## AlZrC2 [R-3m]
PBEsol results
formation energy: -0.08 eV/atom